* interstitial oxygen near the interface between amorphous SiO2 and amorphous InGaZnO4 in model 2, within amorphous SiO2, 0.4 Å off interface 2, attached to 2 O in charge state q = +2, to 1 Si and 2 Zn in charge state q = -2: HSE (remark: one site in one model; includes a wider rearrangement of the stack; this method missed its lab check) E(0/-1) − EV, with EV of amorphous InGaZnO4 1.50 eV, E_CBM(a-InGaZnO4) − ε(0/-1) 1.13 eV, E(0/-1) − EV, with EV of amorphous SiO2 2.25 eV, E_CBM(a-SiO2) − ε(0/-1) 5.22 eV
* interstitial O atom in the vicinity of the a-HfO2/a-InGaZnO4 interface, within amorphous InGaZnO4, 4.5 Å off interface 2, attached to 2 O in charge state q = +2, to 1 In and 2 Zn in charge state q = -2: TASK (remark: one site in one model; a metastable level in HSE06; the glass itself may hold the carrier; the defect moves or rebonds away from this site; not converged with the cell's size; its depth differs with its charge; the same calculation in HSE06 missed its lab check) E(-1/-2) − EV, with EV of amorphous InGaZnO4 0.95 eV
* C on O's site near the interface of amorphous Al2O3 on amorphous InGaZnO4, 0.1 Å into the amorphous InGaZnO4 from interface 2: r²SCAN (remark: one site in one model; one charge is only metastable; the glass itself may hold the carrier; includes a wider rearrangement of the stack; an unsure charge correction; its depth differs with its charge; the same calculation in HSE06 missed its lab check) E(+6/+4) − EV, with EV of amorphous InGaZnO4 1.69 eV, E(+4/+3) − EV, with EV of amorphous InGaZnO4 2.45 eV, E(+4/0) − EV, with EV of amorphous InGaZnO4 1.83 eV, E(+3/+2) − EV, with EV of amorphous InGaZnO4 1.77 eV, E(+2/+1) − EV, with EV of amorphous InGaZnO4 1.78 eV